First-principles data

## CuGa₂MnRh₂Ti₂ (P4̄m2, tetragonal)
DFT (r2SCAN) results
unit cell dimension a: 4.211 Å
c: 6.068 Å

## MnSb₂Te₄ (P1̄, triclinic), chromium-for-manganese substitution (site 2 of 2), 1 in 4
DFT-PBEsol results
remark: not the ground state
unit cell dimension a: 4.201 Å
b-axis lattice constant: 7.196 Å
c: 14.35 Å
doped-site bond distance d_avg, averaged over the 6 nearest neighbours: 2.786 Å
per-atom volume change ΔV/V0: -0.718 %

## Se₂Te, polonium-for-tellurium substitution in a sheet, 1 in 12
hybrid DFT (HSE06) results
remark: doubtful: the cells may differ in a second way, such as a distortion that only some of them made, so their differences needn't come from the stated change
unit cell dimension a: 4.050 Å
b-axis lattice constant: 5.252 Å
vertical distance between the top and bottom atoms: 1.992 Å
relative change in area per atom: 5.474 %

## Hf2Zr2SSe7 (P3m1), Te substituting for Se (site 2 of 7), 1 in 28
r2SCAN+D3(BJ) results
unit cell dimension a: 3.761 Å
c: 24.71 Å
doped-site bond distance d_avg, averaged over the 3 nearest neighbours: 2.899 Å
per-atom volume change ΔV/V0: 0.789 %

## O₅SiZn₂ (Imm2, orthorhombic), boron-for-silicon substitution, 1 in 4
DFT (r2SCAN) results
unit cell dimension a: 7.669 Å
b-axis lattice constant: 10.95 Å
c: 5.048 Å
doped-site bond distance d_avg, averaged over the 4 nearest neighbours: 1.477 Å
per-atom volume change ΔV/V0: -2.387 %

## La₂Ni₄P₃ (I4̄m2, tetragonal)
DFT (r2SCAN) results
unit cell dimension a: 3.981 Å
c: 18.54 Å

## N₂NbY (P6₃/mmc, hexagonal), tantalum-for-niobium substitution, 1 in 8
DFT (r2SCAN) results
unit cell dimension a: 3.187 Å
c: 11.06 Å
doped-site bond distance d_avg, averaged over the 6 nearest neighbours: 2.234 Å
per-atom volume change ΔV/V0: -0.106 %

## Al₃Ir₂NiY₃ (P31m, trigonal)
DFT (r2SCAN) results
unit cell dimension a: 6.874 Å
c: 4.087 Å

## B₄Co₅Hf₂ (Fmmm, orthorhombic), manganese-for-cobalt substitution (site 1 of 3), 1 in 15
DFT (r2SCAN) results
unit cell dimension a: 4.843 Å
b-axis lattice constant: 8.793 Å
c: 10.63 Å
doped-site bond distance d_avg, averaged over the 4 nearest neighbours: 1.945 Å
per-atom volume change ΔV/V0: 0.503 %

## Ba5Nb4O15 (P-3m1), Ir substituting for Nb (6-fold site), 1 in 4
DFT (r2SCAN) results
unit cell dimension a: 5.779 Å
c: 11.80 Å
doped-site bond distance d_avg, averaged over the 6 nearest neighbours: 1.987 Å
per-atom volume change ΔV/V0: -1.249 %

## Au₅Cu (P6̄2m, hexagonal), silver-for-gold substitution (next to 9 Au and 3 Cu), 1 in 30
DFT (r2SCAN) results
unit cell dimension a: 4.960 Å
c: 4.708 Å
doped-site bond distance d_avg, averaged over the 12 nearest neighbours: 2.873 Å
per-atom volume change ΔV/V0: -0.081 %

## rock-salt InSe
DFT-PBEsol results
unit cell dimension a: 5.811 Å

## Hf₂N₅TiV₂ (R3m, rhombohedral), hydrogen-for-nitrogen substitution (site 1 of 5), 1 in 20
DFT-PBEsol results
unit cell dimension a: 3.051 Å
c: 36.65 Å
doped-site bond distance d_avg, averaged over the 6 nearest neighbours: 2.225 Å
per-atom volume change ΔV/V0: 0.075 %

## Al₃As₈Ga₃In₂ (R3m, rhombohedral), carbon-for-arsenic substitution (site 5 of 8), 12.5% C
DFT (r2SCAN) results
unit cell dimension a: 3.984 Å
c: 79.11 Å
doped-site bond distance d_avg, averaged over the 4 nearest neighbours: 2.313 Å
per-atom volume change ΔV/V0: -6.319 %

## CuHO₅SeTl (P2₁/m, monoclinic), lead-for-thallium substitution, 1 in 4
rVV10 results
remark: not the ground state
unit cell dimension a: 4.565 Å
b-axis lattice constant: 6.076 Å
c: 8.959 Å
doped-site bond distance d_avg, averaged over the 8 nearest neighbours: 2.720 Å
per-atom volume change ΔV/V0: -0.558 %

## CaOCl (C2/m)
HSE06+D3 results
unit cell dimension a: 6.234 Å
b-axis lattice constant: 4.367 Å
c: 8.781 Å
volumetric mass density: 2.549 g/cm³
mean nearest-neighbor separation: 2.194 Å
β (conventional cell): 94.00 °